Task: estimate the HSE result for an adatom of W on the S face on free-standing monolayer WSSe (Janus 2H).
Answer: stable charge state at midgap Fermi level 0.00 e, highest thermodynamically stable charge state 1 e and q$_{min}$ (stable charge states) -1 e

Task: estimate the optB88-vdW//rev-vdW-DF2 result for scission of surface-bound MoO$_{2}$(CH$_{3}$)Cl into surface-bound MoO$_{2}$Cl and CH$_{3}$ on Mo(111) (remark: this method puts whole depositions too far uphill).
Answer: ΔE of reaction with adsorbates at infinite separation -0.36 eV

Task: estimate the ωB97M-V/SMD//B3LYP-D4 result for the intermediate in the aqueous cleavage of the Si-C bond of Si(OSiH3)2(OH)-CH3 (a cluster model of a low-k organosilicate) by HF2⁻ (3 further explicit waters, etchant at 1 mol/L, associative path; at this point: adduct).
Answer: WBI of the Si–C bond to the leaving group 0.79, net atomic charge of the silicon centre from intrinsic atomic orbitals 1.82 e, IAO atomic charge on the departing C atom -0.92 e and WBI of the newly formed Si–F bond 0.50

Q: What does optB88-vdW//rev-vdW-DF2 give for the decomposition CH$_{4}$* → CH$_{3}$* + H* over Ni-terminated δ-Ni$_{2}$Si(100), indexed with b < a < c (remark: not checked against measurements)?
A: The ΔE of reaction with adsorbates at infinite separation is 0.35 eV.

Q: What does harmonic transition-state theory on r²SCAN+rVV10//rev-vdW-DF2 give for Zn(C$_{2}$H$_{5}$)(hfac)* → Zn(C$_{2}$H$_{5}$)* + hfac* on the Ru(0001) surface (hfac: hexafluoroacetylacetonate) (remark: the same calculation in rev-vdW-DF2 missed its lab check on barriers; the saddle has no imaginary mode on a rigid slab)?
A: The log₁₀ of the forward rate constant k$_{f}$ (s⁻¹) at 200 °C is 10.2, the log₁₀ of the forward rate constant k$_{f}$ (s⁻¹) at 300 °C is 10.7, the log₁₀ of the forward rate constant k$_{f}$ (s⁻¹) at 400 °C is 11.1, the base-10 logarithm of the per-site reverse rate constant in s⁻¹ at 300 °C and unit coverages is 10.7 and the log10 of the reactive sticking coefficient at 300 °C is 0.0.

Task: estimate the r²SCAN result for As on N's site next to a vacancy of N in wurtzite GaN in P63mc (charge +3).
Answer: Bader partial charge q on one gallium atom lying 3.7 Å from the defect center 1.51 e, Bader partial charge q on one nitrogen atom lying 3.9 Å from the defect center -1.60 e, mean Bader charge per atom for 2 N atoms lying 4.1 Å from the defect center -1.58 e and mean Bader charge per atom for 2 N atoms lying 4.5 Å from the defect center -1.59 e

Task: estimate the PBEsol on r²SCAN+rVV10 geometries result for a vacuum-separated Hf$_{0.5}$Zr$_{0.5}$O$_{2}$ (011) slab containing 8 cation planes and constructed from the non-centrosymmetric orthorhombic structure (space group Pca2_1) (polarization along the c axis, alternating Hf/Zr layers, OH⁻ added to the positive side and H⁺ to the negative side, 2 of each per 37 Å² surface cell) (remark: not checked against measurements; includes the effect of the field from its faces' net charge; rough, as the bare film leaves this phase).
Answer: ΔE$_{rxn}$ per pair of charges added to the faces (clean-slab reference, H$_{2}$O consumed, exothermic if negative) -0.735 eV

Q: What does HSE06 + Boltzmann transport with a constant relaxation time give for ZrTiAs in I4/mmm (r2SCAN structure) (remark: the same calculation in r2SCAN missed its lab check on Hall coefficients for a constant mean free path; so anisotropic that a polycrystal's value can lie far from the mean)?
A: The normal Hall coefficient at 295 K (low field along a, negative for n-type conduction) is 15.0 ×10⁻¹⁰ m³/C, the ordinary part of the weak-field Hall coefficient at 295 K for H//c (R$_{H}$ < 0 if electron-like) is 0.867 ×10⁻¹⁰ m³/C and the low-field ordinary Hall constant at 295 K, averaged over field directions (positive if hole-like) is 10.3 ×10⁻¹⁰ m³/C.

Q: What does optB88-vdW//rev-vdW-DF2 give for Al(CH$_{3}$CH(CH$_{2}$)CH$_{3}$)2F* → Al(CH$_{3}$CH(CH$_{2}$)CH$_{3}$)F* + CH$_{3}$CH(CH$_{2}$)CH$_{3}$* on the Al-terminated γ-TiAl(110) surface (remark: the same calculation in rev-vdW-DF2 missed its lab check)?
A: The forward barrier E$_{a}$,fwd, referenced to the adsorbed reactant is 0.12 eV and the transition-state energy referenced to the vapor-phase reactant is -1.65 eV.

Task: estimate the RPBE//rev-vdW-DF2 result for the CH$_{2}$OH* → CH$_{2}$* + OH* reaction on silicon-terminated IrSi(011) (axes b < a < c) (remark: not checked against measurements).
Answer: ΔE of reaction with adsorbates at infinite separation -1.41 eV

Task: estimate the r²SCAN molecular dynamics result for a recoil event initiated on the magnesium sublattice of cubic MgO in Fm-3m (primary knock-on atom with 6 bonds to oxygen, 0 K simulation cell of 184 atoms, launched roughly 3° off [100] and 3° from head-on toward a bonded neighbor, launch line passing 0.1 Å from the oxygen atom 2.1 Å ahead).
Answer: maximum kinetic energy of any atom other than the PKA at a recoil energy of 11.9 eV 5.7 eV, maximum kinetic energy of any atom other than the PKA at a recoil energy of 20.6 eV 11.2 eV, maximum kinetic energy of any atom other than the PKA at a recoil energy of 29.7 eV 17.6 eV, maximum kinetic energy of any atom other than the PKA at a recoil energy of 42.8 eV 27.1 eV, maximum kinetic energy of any atom other than the PKA at a recoil energy of 51.4 eV 33.3 eV and maximum kinetic energy of any atom other than the PKA at a recoil energy of 61.6 eV 41.0 eV

Task: estimate the DFT-LDA result for tetragonal (P42/nmc) HfO2 with Sc on 12.5% of the cation sites and compensating vacancies on 3.12% of the O sites (clamped to the polar phase's (111) plane at +2% biaxial strain, in its own lowest orientation, one quasi-random Hf28Sc4O62 cell) (remark: the same calculation in r2SCAN+rVV10 missed its lab check; the tetragonal cell is distorted, and is tetragonal only on average).
Answer: direction-averaged clamped-strain static permittivity 26.0, static permittivity normal to the film at fixed strain, with its fourfold axis at about 55° to the film's normal 22.4, lowest principal static dielectric constant at constant strain 20.0, intermediate principal static dielectric constant (strain-clamped) 27.8 and largest principal static ε$_{r}$ at constant strain 30.3

Q: What does PBE0-D3(BJ)/SMD//B3LYP-D4 give for H$_{2}$O$_{2}$ + Si(GeH$_{3}$)$_{2}$(OSiH$_{3}$)$_{2}$ → H$_{2}$O + Si(GeH$_{3}$)(OGeH$_{3}$)(OSiH$_{3}$)$_{2}$ (in water) (un-ionized molecules at 1 M in pure water, without explicit solvation) (remark: checked against only a few measurements)?
A: The Δ$_{r}$G(25 °C) is -451.0 kJ mol⁻¹.

Q: What does detailed balance with unit sticking on rev-vdW-DF2 give for the WF$_{5}$/W(110) adsorption system (remark: this method missed its lab check on binding energies)?
A: The log10 of the desorption rate constant in s⁻¹ at 200 °C is -21.4, the log10 of the desorption rate constant in s⁻¹ at 300 °C is -14.3 and the log10 of the desorption rate constant in s⁻¹ at 400 °C is -9.4.

Task: estimate the PBEsol ΔSCF on r²SCAN+rVV10 geometries result for a C atom (in C2H5; bonded to 2 H and C, and to Si of the surface) of reacted ZnEt2 (split into C2H5Zn (on Ge) and C2H5 (on Si)) on Si$_{0.5}$Ge$_{0.5}$(100)-(2×1) slab whose dimer atoms each carry one H (surface coverage 0.82 nm⁻²) (remark: not checked against measurements; one random arrangement of the alloy; other products may be lower).
Answer: core-level C 1s binding-energy shift (relative to C bonded to 2 H, C and Zn in gaseous ZnEt2) -0.60 eV

Task: estimate the DFT-LDA result for polar orthorhombic (Pca21) Hf0.5Zr0.5O2 with Gd on 6.25% of the cation sites, Ga on 6.25% of the cation sites and compensating vacancies on 3.12% of the O sites (stress-free, one quasi-random Hf14Zr14Gd2Ga2O62 cell, single domain, axis 1 the long one and 3 along the polarization as counted from fluorite) (remark: not checked against measurements).
Answer: elastic stiffness C$_{44}$ 73 GPa, elastic stiffness C$_{55}$ 69 GPa and elastic stiffness C$_{66}$ 106 GPa

Q: What does DD-r²SCAN give for an iridium-for-gallium substitution in CuAu-I ordered In$_{0.5}$Ga$_{0.5}$As (net magnetization 1 μB (q = +1), 2 μB (q = 0)) (remark: the spin is unsure; such values missed their lab check)?
A: The vertical emission energy for radiative capture of an electron by the defect in charge state +1 is 0.08 eV, the vertical defect-to-conduction-band transition energy, initial charge 0 is 0.36 eV, the E$_{em}$ for hole capture at q = 0 (vertical, if radiative) is 0.29 eV and the vertical optical transition energy for hole ionization at q = +1 is 0.57 eV.

Task: estimate the r²SCAN result for C on Si's site next to Ti on Si's site in β-Si3N4 in P63/m (charge -2, C1 symmetry) (remark: the ground state's spin is unsure; the defect has a further local mode, which wasn't calculated; further local modes may be missing).
Answer: minimum C-N bond distance at the defect site 1.413 Å and total spin moment m$_{spin}$ 0 Bohr magnetons

Task: estimate the r²SCAN+rVV10 result for polar orthorhombic (Pca21) ZrO2 with Ge on 6.25% of the cation sites ((001) film at -2% biaxial strain, one quasi-random Zr30Ge2O64 cell, single domain, axis 1 the long one and 3 along the polarization as counted from fluorite) (remark: not checked against measurements).
Answer: d$_{33}$,f along the film normal -3.19 pm/V

Task: estimate the r²SCAN-D4//ωB97X-D3(BJ) result for the gas-phase dissociation Si(NMe2)2 → Si(NMe2) + NMe2 (remark: not checked against measurements).
Answer: bond dissociation energy at 0 K 3.26 eV

Task: estimate the r²SCAN+rVV10 with PBEsol's Born charges and ε∞ result for anatase TiO2 with 1 Be for Ti and 2 F for O in 16 formula units (lowest arrangement found, stress-free, space group P1, the ideal anatase cell's axes a ≤ b, single domain at 0 K and fixed strain) (remark: this method missed its lab check; the cell is polar, so this may be a frozen ferroelectric's response).
Answer: effective k value along b over ±1 MV/cm 54.8, induced dipole moment per unit volume along b at 1 MV/cm (dielectrically stiffer sense) 4.76 μC cm⁻², energy-storage density W at E = 1 MV/cm (E ∥ b, stiffer polarity) 2.36 J/cm³, induced polarisation along the b axis at 1 MV/cm (softer polarity) 4.77 μC cm⁻² and dielectric energy density at 1 MV/cm applied in the more easily polarised sense of the b axis 2.38 J/cm³

Task: estimate the r²SCAN+rVV10 with HSE06 band edges result for the iron interstitial in orthorhombic GeAsSe in Pnna (at the chemical-potential limit giving the lowest formation energy, Δμ(Fe) = -0.28 eV (elemental reference)) (remark: a lower state may be missing; not checked against measurements).
Answer: formation energy E$_{f}$ of the defect with charge +3 for a Fermi level at the top of the valence band 0.03 eV, formation energy E$_{f}$ of the defect with charge +2 for a Fermi level at the top of the valence band -0.30 eV, formation energy E$_{f}$ of the defect with charge +1 for a Fermi level at the top of the valence band 0.43 eV, formation energy E$_{f}$ of the defect with charge 0 for a Fermi level at the top of the valence band 1.97 eV, formation energy E$_{f}$ of the defect with charge -1 for a Fermi level at the top of the valence band 4.14 eV and formation energy E$_{f}$ of the defect with charge -3 for a Fermi level at the top of the valence band 8.63 eV

Q: What does ωB97M-V//ωB97X-D3(BJ) give for the dissociation of YHCl$_{2}$⁻ into YCl$_{2}$ and H⁻ in the gas phase (remark: not checked against measurements)?
A: The ΔE$_{diss}$(0 K) is 3.51 eV.

Q: What does ωB97M-V//ωB97X-D3(BJ) give for the gas-phase dissociative electron attachment e⁻ + ZnH(SH) → Zn(SH) + H⁻ (remark: not checked against measurements)?
A: The thermodynamic energy threshold E$_{thr}$ at 0 K is 2.61 eV.

Task: estimate the r²SCAN-D4//ωB97X-D3(BJ) result for the gas-phase dissociation Ni(allyl)2 → Ni(allyl) + allyl (remark: not checked against measurements).
Answer: bond dissociation energy at 0 K 3.65 eV

Q: What does r²SCAN+rVV10 give for a free-standing (100) film of 2 cation layers cut from polar orthorhombic (Pca21) HfO2 (polar axis c, with 2 × (O replaced by 2 F) on each face per 25 Å² cell) (remark: not checked against measurements; rough, as the bare film leaves this phase)?
A: The surface reaction energy for HF on the bare film, per O swapped for 2 F with H$_{2}$O eliminated (negative if downhill) is -2.230 eV.

Task: estimate the GGA-PBEsol result for rutile-type TiO$_{2}$ (epitaxial (111) film, -1% in-plane biaxial strain, C2/m symmetry) (remark: not checked against measurements; its symmetry isn't settled).
Answer: strain energy with respect to the stress-free structure 7.9 meV per formula unit and average biaxial stress (+ tensile, − compressive) -4.2 GPa

Q: What does ωB97M-V//ωB97X-D3(BJ) give for the gas-phase dissociative ionization e⁻ + RuMeCl3 → RuCl3⁺ + CH3 + 2 e⁻ (remark: not checked against measurements; a ground state's spin is unsure)?
A: The thermodynamic energy threshold E$_{thr}$ at 0 K is 11.75 eV.

Q: What does transition-state theory on RPBE//r²SCAN+rVV10 give for the etch step (*Si)GeHCl2 + HF(g) → *SiH + GeHCl2F(g) (HF breaking the last Ge-Si back bond) on slab of Si(111) whose top-layer atoms are each capped with one H (cell area 1.15 nm²) (remark: r2SCAN+rVV10 missed its lab check on barriers)?
A: The log10(r/s⁻¹) for barrier crossing per vacant site from the gas at 1 Torr and 25 °C is -28.7, the log10(r/s⁻¹) for barrier crossing per vacant site from the gas at 1 Torr and 250 °C is -15.2 and the log10(r/s⁻¹) for barrier crossing per vacant site from the gas at 1 Torr and 600 °C is -7.9.

Task: estimate the LAK result for YAlSi in Cmcm (r2SCAN structure, axes a < c < b).
Answer: product of bulk resistivity and electron mean free path for current along a, with constant mean free path 13.2 ×10⁻¹⁶ Ω m², resistivity–mean free path product for transport along b, constant-λ approximation 34.8 ×10⁻¹⁶ Ω m², (ρ₀λ)_c, constant mean free path 20.4 ×10⁻¹⁶ Ω m² and ρ·λ (constant-MFP model, with ρ taken as 3/Tr σ) 19.5 ×10⁻¹⁶ Ω m²

Task: estimate the B2GP-PLYP-D3(BJ)//ωB97X-D3(BJ) result for the gas-phase electron-impact dissociative ionization e + CHF$_{2}$O → COF$_{2}$⁺ + H + 2e (parent molecule: difluoromethoxy radical) (remark: not checked against measurements).
Answer: thermodynamic energy threshold E$_{thr}$ at 0 K 13.03 eV

Task: estimate the transition-state theory on rev-vdW-DF2//r²SCAN+rVV10 result for the reaction (O)2GaEt* + H2O → (O)2Ga(OH)* + C2H6 (co-reactant's ligand exchange; following O-H* + GaEt3 → O-GaEt2* + C2H6 and then O-H* + O-GaEt2* → (O)2GaEt* + C2H6; the grafted Ga is bonded to two O and two OH of the surface) on hydroxylated β-Ga$_{2}$O$_{3}$(010) with a terminal-OH coverage of 5.8 per nm² and a bridging-OH coverage of 5.8 per nm² (1.37 nm² supercell) (remark: r2SCAN+rVV10 missed its lab check on barriers; a higher saddle may lie on the way; the barrier may be largely the molecule's release from another site).
Answer: log10 of the rate constant in s⁻¹ from the adsorbed state at 400 °C 3.1